Crystal  Case  Functional  Remark  Saddle-point energy measured from the neutral passivated site and a gas-phase NH3 molecule at infinite separation [eV]
near-interface Si dangling-bond defect backed by one Si and two O in SiO2 on Si(110)  1.4 Å into the amorphous SiO2 from interface 1, total charge 0, reaction: Si-H + NH3 → Si-NH2 + H2  HISS  one path at one site in one model; an end point may not be fully relaxed; more than one step, with one saddle converged; not checked against measurements  1.98